Calculated properties

Crystal & Case & Functional & Remark & Atomic s spin population ρ$_{s}$ in the PAW sphere [electrons] & p contribution to the atom's net spin in its projector augmented-wave (PAW) sphere [electrons] & d-projected spin population within the atomic PAW sphere [electrons] \\
\hline
amorphous indium zinc oxide with an atomic In:Zn ratio of 1:1 & Zn atom (neighbours O at 1.93, 1.96, 2.05 and 2.06 Å; H at 1.87 Å; nearest metal Zn at 2.77 Å; 1.87 Å from the defect) at interstitial H (charge 0; as H on metal; nearest metals Zn at 1.6 Å, Zn at 1.9 Å, In at 2.4 Å, Zn at 3.1 Å and Zn at 3.2 Å) & LAK on r2SCAN geometries & a learned potential made the glass; the structure isn't a minimum in HSE06; this form is never the stable one in HSE06 & -0.006 & -0.006 & 0.048 \\